DFT results

Compound	System	Theory	Remark	Log10 of the uptake rate on TiN(100) over that on Si3N4 (350 °C)
clean TiN(100) slab versus an a-Si$_3$N$_4$ slab with mixed termination (4.3 NH$_2$ + 4.3 NH per nm²)	initial uptake of tricarbonyl(1,3-cyclohexadiene)ruthenium after the inhibitor butanal (100 Pa; a layer with a one-molecule gap in each cell wherever it stays), p$_{precursor}$ = 10 Pa	transition-state theory on optB88-vdW//r2SCAN+rVV10 (no better than guessing on published processes)	r2SCAN+rVV10 missed its lab check on sticking probabilities; first steps on ideal surfaces, not a film's selectivity; one patch of a glass that a learned potential made; the slab has a lower form; this approach missed its lab check on selectivity; uptake on TiN(100) is rough	-6.5